When the gas-phase reaction InMe2(hfac) → InMe2 + hfac (hfac: hexafluoroacetylacetonato) is calculated with PBE0-D3(BJ) (remark: not checked against measurements), the bond-breaking enthalpy at 298 K is 420.6 kJ/mol and the ΔS of reaction at T = 298 K and p = 1 bar is 203 J/(mol K).

We ran a collision-limit estimate on ωB97M(2)//PBE0-D3(BJ) with Lindemann falloff on the gas-phase reaction Al(C2H5)2(CH3) → Al(C2H5)(CH3) + C2H5 (remark: not checked against measurements) and found that its common logarithm of an upper bound to k in s⁻¹ at 300 °C, N₂ bath gas at 100 Pa is -10.1.

When an O atom (bonded to 1 In and 2 Ga at 1.82 to 2.05 Å) in low-density a-InGaZnO₄ (ρ = 5.24 g/cm³) (pristine, quenched model 5) is calculated with r²SCAN (remark: such values missed their lab check; a learned potential made the glass), the C_Q(¹⁷O) is 5.05 MHz and the asymmetry η_Q of the quadrupole coupling tensor is 0.21.

We ran r2SCAN+rVV10 on the reaction O-H* + MoCl5 → O-MoCl4* + HCl at a full inhibitor layer of 1,3-dimethylimidazol-2-ylidene (bound by IMe + H* → C5H9N2*; 0.7 per nm²) on amorphous SiO2 with 4.1 OH per nm² (1.45 nm² cell) (remark: one patch of a glass that a learned potential made; the slab has a lower form) and found that its transition-state H–Cl distance (reacting atoms) is 1.45 Å, its transition-state Mo–O distance (reacting atoms) is 2.02 Å, its transition-state O–H distance (reacting atoms) is 1.34 Å and its transition-state Mo–Cl distance (reacting atoms) is 3.02 Å.

When InP in F-43m (uniaxial tension along [111] superimposed on a constant hydrostatic pressure of 8 GPa, other stress components relaxed, stress and strain relative to the hydrostatic state) is calculated with r²SCAN, the strain perpendicular to both the pulling direction and [1-10] at 27.5% axial extension is -5.0 % and the strain perpendicular to both the pulling direction and [1-10] at 30% axial extension is -3.9 %.

When Ta substituting for Al at the Σ5 (310)[001] symmetric tilt grain boundary in CsCl-type RuAl (3.55 solute atoms per nm²) is calculated with LAK + Landauer transport (remark: the same calculation in r2SCAN missed its lab check on pure metals' clean boundaries; the solute hardly binds there; the solute's site lies off the boundary plane; may not be converged), the added area-specific resistance vs. the undoped boundary is 0.11 fΩ m², the area-normalized resistance is 2.68 fΩ m², the R̄ is 77.7 % and the ballistic Landauer conductance per unit area is 0.2901 ×10¹⁵ S/m².

We ran r2SCAN on HSE06 geometries on a vacancy of Si next to interstitial O in diamond cubic Si in Fd-3m (charge -1, spin 1/2, about C2v symmetry) and found that its total oxygen spin population is 0.03 electrons and its total silicon spin population is 0.97 electrons.

We ran ωB97X-D3(BJ) on the transition state of the gas-phase reaction MoCl5 + HOSiH2OSiH2OH → Mo(OSiH2OSiH2OH)Cl4 + HCl (doublet path; path: proton relay through the neighboring OH; second reactant: a molecular model of a pair of neighbouring silanols; surface modeled: silica) and found that its r_Mo–Cl (breaking bond) is 2.46 Å, its Mayer bond order of the breaking Mo–Cl bond is 0.75, its H-O distance (shorter breaking bond) is 1.03 Å, its H-O Mayer bond order (shorter breaking bond) is 0.74, its H-O distance (longer breaking bond) is 1.62 Å and its H-O Mayer bond order (longer breaking bond) is 0.11.